Computed values

| Formula | Space group | Functional | Result |
|---|---|---|---|
| Ni3AuAs2Se2 | P-3m1, #164 | r²SCAN | formation energy from the elements -0.15 eV per atom |
| CsYMgTe3 | Cmcm, #63 | PBE | formation energy from the elements -1.26 eV per atom |
| AgAuTcI6 | R3, #146 | r²SCAN+rVV10 | magnetic moment per atom 0.00 μ_B/atom |
| Rb3Ag2Cl7 | I4/mmm, #139 | r²SCAN+rVV10 | formation energy from the elements -1.52 eV per atom |